{"compound": "Cu3Au-type NaPb3", "method": "PBEsol", "DOS near EF (about ±0.2 eV) [states/eV per atom]": 0.505, "GH [GPa]": 13.37, "E_VRH [GPa]": 35.98, "elastic stiffness constant C11 [GPa]": 50.80, "elastic stiffness constant C12 [GPa]": 32.81, "elastic stiffness constant C44 [GPa]": 17.45}
{"compound": "WMoNSi", "space_group": "Pmm2", "system": "lattice parameters set to WMoCSi values", "method": "vdW-DF2", "DOS near EF (about ±0.2 eV) [states/eV per atom]": 0.487, "mean magnitude of the group velocity on the Fermi surface [10⁵ m/s]": 3.661}
{"compound": "L10 AuCu", "space_group": "P4/mmm", "method": "SCAN", "DOS near EF (about ±0.2 eV) [states/eV per atom]": 0.262, "mean magnitude of the group velocity on the Fermi surface [10⁵ m/s]": 10.00}
{"compound": "NbIr", "space_group": "P4/mmm", "method": "LAK", "DOS near EF (about ±0.2 eV) [states/eV per atom]": 0.784, "mean magnitude of the group velocity on the Fermi surface [10⁵ m/s]": 6.287}
{"compound": "HfTiGe2", "space_group": "P4/mmm", "method": "LDA", "DOS near EF (about ±0.2 eV) [states/eV per atom]": 0.287, "mean magnitude of the group velocity on the Fermi surface [10⁵ m/s]": 3.529}
{"compound": "hexagonal close-packed ruthenium", "method": "LDA", "DOS near EF (about ±0.2 eV) [states/eV per atom]": 0.744, "mean magnitude of the group velocity on the Fermi surface [10⁵ m/s]": 7.191}
{"compound": "Li2AgSn", "space_group": "F-43m", "method": "LDA", "DOS near EF (about ±0.2 eV) [states/eV per atom]": 0.251, "mean magnitude of the group velocity on the Fermi surface [10⁵ m/s]": 10.46}
{"compound": "B1 hafnium nitride", "system": "under an applied pressure of 1.5 GPa", "method": "PBE+SOC", "DOS near EF (about ±0.2 eV) [states/eV per atom]": 0.299, "mean magnitude of the group velocity on the Fermi surface [10⁵ m/s]": 10.79}
{"compound": "yttrium nickel borocarbide", "space_group": "I4/mmm", "method": "r2SCAN", "DOS near EF (about ±0.2 eV) [states/eV per atom]": 0.459}
{"compound": "VWC", "space_group": "I-4m2", "method": "LDA", "DOS near EF (about ±0.2 eV) [states/eV per atom]": 0.649}
{"compound": "CaZn5", "space_group": "P6/mmm", "method": "PBE", "DOS near EF (about ±0.2 eV) [states/eV per atom]": 0.332}
{"compound": "B2 CoAl", "space_group": "Pm-3m", "system": "at 10 GPa", "method": "PBEsol", "DOS near EF (about ±0.2 eV) [states/eV per atom]": 0.378, "mean magnitude of the group velocity on the Fermi surface [10⁵ m/s]": 3.419, "direction-averaged Drude plasma frequency [eV]": 4.147, "⟨ρλ⟩ (orientational average) [10⁻¹⁶ Ω m²]": 16.69}
{"compound": "alpha-lanthanum dicarbide", "method": "WC", "DOS near EF (about ±0.2 eV) [states/eV per atom]": 0.331, "mean magnitude of the group velocity on the Fermi surface [10⁵ m/s]": 7.516}
{"compound": "hexagonal titanium diboride", "system": "under an applied pressure of 7.5 GPa", "method": "LDA", "DOS near EF (about ±0.2 eV) [states/eV per atom]": 0.119}
{"compound": "TaVC2", "space_group": "P-3m1", "method": "r2SCAN", "DOS near EF (about ±0.2 eV) [states/eV per atom]": 0.507, "mean magnitude of the group velocity on the Fermi surface [10⁵ m/s]": 3.602, "GH [GPa]": 185.3, "E_VRH [GPa]": 459.8, "elastic stiffness constant C11 [GPa]": 523.5, "elastic stiffness constant C12 [GPa]": 111.6}
{"compound": "rocksalt lanthanum phosphide", "method": "PBEsol", "DOS near EF (about ±0.2 eV) [states/eV per atom]": 0.113}